{"compound": "Mg2CuSn", "space_group": "P4/mmm", "system": "in the Mg2AuSn lattice", "method": "DFT-PBEsol", "density of electronic states g(E) within roughly 0.2 eV on either side of the Fermi level [states/eV per atom]": 0.360, "direction-averaged Drude plasma frequency [eV]": 8.434, "in-plane Drude plasma frequency [eV]": 8.666, "ħω_p,c [eV]": 7.948, "orientationally averaged ρλ figure of merit [10⁻¹⁶ Ω m²]": 8.875, "bulk resistivity × MFP, basal plane [10⁻¹⁶ Ω m²]": 8.570}
{"compound": "ordered Al0.5In0.5AgO2", "space_group": "P-3m1", "system": "in the ScAg2InO4 lattice", "method": "DSH", "calculated bandgap energy [eV]": 2.65}
{"compound": "Rb2Te", "space_group": "P4/nmm", "method": "DFT-HSE06", "calculated minimum direct band gap [eV]": 2.381}
{"compound": "Cd5Ag", "space_group": "P4/mmm", "method": "DFT-HSE06", "calculated bandgap energy [eV]": 0.00}
{"compound": "Mg4Se3Te", "space_group": "Cm", "method": "DFT-PBEsol", "remark": "doubtful", "harmonic average of the effective mass of holes over crystal directions [m_e]": 0.567}
{"compound": "In3N2P", "space_group": "I-4m2", "method": "r2SCAN+D3(BJ)", "calculated bandgap energy [eV]": 0.00}
{"compound": "Pb2HgSSe2", "space_group": "P3m1", "method": "r2SCAN+SOC", "calculated bandgap energy [eV]": 0.68}
{"compound": "ordered In0.5Al0.5P0.75As0.25", "space_group": "P-4m2", "system": "in the In2Ga2P3As lattice", "method": "DFT (LDA)", "lowest optical phonon frequency at Γ (imaginary shown as negative) [cm^-1]": 49.66}
{"compound": "BeZnHg4Se4Te2", "space_group": "Cm", "system": "at 4 GPa", "method": "DFT-PBEsol", "lowest optical phonon frequency at Γ (imaginary shown as negative) [cm^-1]": 15.80}
{"compound": "GaSb3STe5", "space_group": "R3m", "system": "under 4 GPa", "method": "rVV10", "atomic volume [Å³ per atom]": 28.5}
{"compound": "Ti3Mn2Fe", "space_group": "P4/mmm", "system": "(001) plane strained biaxially by -3%", "method": "DFT-r2SCAN", "remark": "doubtful", "density of electronic states g(E) within roughly 0.2 eV on either side of the Fermi level [states/eV per atom]": 0.605, "spin polarisation of the electronic states near the Fermi level [%]": -67.96, "largest atomic spin magnetic moment [μ_B]": 1.625, "E(ε) − E(0) [meV atom⁻¹]": 16.15, "average in-plane stress (σxx + σyy)/2 (tensile > 0) [GPa]": -7.756}
{"compound": "HfTa2Nb2", "space_group": "P-1", "method": "HISS", "density of electronic states g(E) within roughly 0.4 eV on either side of the Fermi level [states/eV per atom]": 0.978}
{"compound": "La4NiPt3Si4", "space_group": "C2", "system": "under 0.5 GPa", "method": "MACE-MPA-0 (machine-learned potential)", "atomic volume [Å³ per atom]": 22.0}
{"compound": "MgY2ZrN4", "space_group": "I-42m", "method": "DFT-PBEsol", "formation energy per atom [eV per atom]": -1.39}
{"compound": "CsLiS", "space_group": "P63/mmc", "method": "DFT (LDA)", "electron effective mass [m_e]": 0.33}
{"compound": "La6As2SbBi3", "space_group": "C2/m", "system": "under 3 GPa", "method": "DFT-HSE06", "atomic volume [Å³ per atom]": 32.2}
{"compound": "NbMo4Pt2Ru", "space_group": "P-4m2", "method": "MACE-MPA-0 (machine-learned potential)", "remark": "without LO-TO splitting", "highest Γ-point phonon frequency [cm^-1]": 195}
{"compound": "Ta2NbB6", "space_group": "P6/mmm", "method": "DFT-HSE06", "remark": "doubtful: it includes the strain energy of another functional's geometry", "formation energy per atom [eV per atom]": -0.76}
{"compound": "ordered Cd0.6Hg0.4Se0.2Te0.8", "space_group": "R3m", "method": "r2SCAN+SOC", "remark": "doubtful: it includes the strain energy of another functional's geometry", "formation energy per atom [eV per atom]": -0.45}
{"compound": "YPd2P2", "space_group": "P4/mmm", "method": "DFT-PBEsol", "remark": "without LO-TO splitting", "highest Γ-point phonon frequency [cm^-1]": 437}
{"compound": "Zn2TaN3", "space_group": "Cmc21", "method": "DFT-PBEsol", "formation energy per atom [eV per atom]": -0.57}
{"compound": "Ca3PN3", "space_group": "P4/mmm", "method": "DFT-r2SCAN", "formation energy per atom [eV per atom]": -0.85}
{"compound": "B3 MgTe", "method": "B1WC", "calculated minimum direct band gap [eV]": 3.234, "lab value": "band gap 3.4 eV (zincblende, direct, low temperature)"}
{"compound": "ZrIr2Ga", "space_group": "P4/mmm", "method": "vdW-DF3-opt1", "remark": "doubtful", "mean Fermi velocity ⟨vF⟩ [10⁵ m/s]": 5.749}